formula	space group	case	method	remark	result
rubidium chromium tin selenide RbCrSnSe4	P1, No. 1	P1 ordered phase, 67% dissimilar pairs	optB88-vdW	-	net magnetization 0.43 μB per atom
Pd-Cu-Au compound Pd2Cu3Au3	P2/m, No. 10	-	MN12-L	-	mean density of states in a window of roughly ±0.2 eV centred on EF 0.405 states/eV per atom
perovskite-type Mn4C	Pm-3m, No. 221	uniaxial [001] strain of +3.6%	LDA	doubtful: the run may have ended in a false, metastable or unconverged electronic or spin state	net magnetization 0.00 μB per atom
BaNi3Si	P4/nmm	on the lattice of BaAu3Si	HSE06	-	maximum atom-resolved spin moment 0.912 μ_B
Mn-Ni compound MnNi7	R-3m, No. 166	-	PET-OMat-S (machine-learned potential)	-	modulus of rigidity (Hill average) 91.76 GPa; aggregate Young's modulus Y (VRH) 237.6 GPa; highest phonon frequency at q = 0 for the cell used in the calculation 304.3 cm-1; VRH Poisson's ratio 0.295; longitudinal sound speed in the polycrystalline material 5.998 km/s; S-wave velocity of the polycrystalline material 3.237 km/s
VCu3	Fm-3m	-	r2SCAN	-	formation energy per atom 0.17 eV atom⁻¹
ordered GeS0.25Se0.25Te0.5	R3m, No. 160	R3m ordered phase, 30% dissimilar pairs	r2SCAN	-	directionally averaged hole effective mass (harmonic mean) 0.386 m₀; energy per atom referenced to the R3m-ordered phase with 20% unlike pairs -1.112 meV atom⁻¹
magnesium cerium nickel phosphide MgCeNi2P2	P-3m1, No. 164	-	r2SCAN	-	B0 104 GPa